Calculated properties

| Compound | System | Method | Remark | Arrhenius activation energy of molecular desorption (250 °C) [eV] | Log10 of the rate constant of molecular desorption in s⁻¹ (150 °C) | Log10 of the rate constant of molecular desorption in s⁻¹ (250 °C) | Log10 of the rate constant of molecular desorption in s⁻¹ (350 °C) | Log10 of the rate constant of molecular desorption in s⁻¹ (450 °C) |
|---|---|---|---|---|---|---|---|---|
| amorphous Si3N4 with 4.3 NH2 and 4.3 NH per nm², carrying the product of Mo(CO)6 → Mo(CO)5* + CO | H2 adsorbed, 1.16 nm² cell | transition-state theory on rev-vdW-DF2//r²SCAN+rVV10 | not checked against measurements; one patch of a glass that a learned potential made; the slab has a lower form | 0.01 | 12.7 | 12.8 | 12.8 | 12.7 |